{"compound": "O3-NaCrO2", "space_group": "R-3m", "system": "gap: HSE06, wavelength: 216, period: 87, width: 26, height: 131", "method": "r²SCAN+U with the gap of HSE06, with independent particles", "film's refractive index n at 216 nm": 2.38, "film's extinction coefficient k at 216 nm": 0.40}